{"formula": "Ni7PdSi8", "sg": "P-1", "case": "native Ni interstitial", "xc": "r²SCAN", "Ni–host binding energy for a single guest atom [eV]": -0.26, "ΔV on adding one Ni atom [Å3]": 12.0, "net cell magnetic moment change ΔM for one added Ni atom [Bohr magnetons]": 0.00}
{"formula": "K6CdO4", "sg": "P6_3mc", "xc": "r2SCAN+rVV10", "average volume per atom [Å^3/atom]": 19.1}
{"formula": "zinc-blende InSb", "sg": "F-43m", "xc": "r2SCAN+rVV10", "modulus of rigidity (G) [GPa]": 22, "elastic modulus [GPa]": 58, "measured": "shear modulus 23 GPa (isotropic average), Young's modulus 61.9 GPa (zincblende, isotropic polycrystal average)"}
{"formula": "K2Ag2SnSe4", "sg": "P2/c", "xc": "r2SCAN+rVV10", "theoretical density [g/cm3]": 4.89, "decomposition energy (negative if stable) [meV per atom]": -5, "atomisation energy per atom [eV/atom]": 3.23, "measured": "K2Ag2SnSe4 (monoclinic): density 4.845 g/cm³ (single crystal, from X-ray cell)"}
{"formula": "BaHf4N6", "sg": "Cmcm", "xc": "r2SCANh", "calculated minimum direct band gap [eV]": 1.33, "calculated band gap in the presence of spin-orbit coupling [eV]": 1.31, "theoretical density [g/cm3]": 10.45, "decomposition energy (negative if stable) [meV per atom]": 18}
{"formula": "Mo5C2", "sg": "C2/c", "xc": "r²SCAN", "modulus of rigidity (G) [GPa]": 127, "elastic modulus [GPa]": 334}
{"formula": "Li2Se2", "sg": "P-1", "xc": "r²SCAN", "average volume per atom [Å^3/atom]": 21.1}
{"formula": "ordered AgGaSe0.5S1.5", "sg": "C2", "case": "Ni incorporated on the Ga sublattice", "xc": "the study of a defect (r2SCAN, along one configuration coordinate)", "full width at half maximum of the defect emission at 300 K [eV]": 0.26, "HR factor of the defect": 7.8}
{"formula": "Ni5GaAl2", "sg": "I4/mmm", "case": "(101) slab, treated as non-magnetic", "xc": "r²SCAN", "WF [eV]": 4.57}
{"formula": "Ba8AuTa7O16N8", "sg": "P4mm", "xc": "HSE", "calculated Eg [eV]": 0.88}
{"formula": "Ag3AuS2", "sg": "R-3m", "xc": "r²SCAN", "theoretical density [g/cm3]": 6.36, "decomposition energy (negative if stable) [meV per atom]": 35, "atomisation energy per atom [eV/atom]": 3.08, "measured": "Ag3AuS2 (uytenbogaardtite, R-3c): density 8.45 g/cm³ (calculated from cell, X-ray)"}
{"formula": "Zr7ReO16", "sg": "P1", "xc": "r²SCAN", "heat of formation [eV/atom]": -3.40}
{"formula": "TbHg2", "sg": "P6/mmm", "xc": "r2SCAN+D4", "average volume per atom [Å^3/atom]": 23.5}
{"formula": "Ge3Te2Se", "sg": "P-3m1", "xc": "HSE06+D3", "calculated Eg [eV]": 0.22}
{"formula": "Sm2CuMnO6", "sg": "P2_1/c", "xc": "HSE", "remark": "4f moments left out", "largest site-resolved magnetic moment [Bohr magnetons]": 2.62, "spontaneous magnetization [T]": 0.41}
{"formula": "FeCo2Al2", "sg": "I4/mmm", "xc": "r²SCAN", "modulus of rigidity (G) [GPa]": 99, "elastic modulus [GPa]": 247}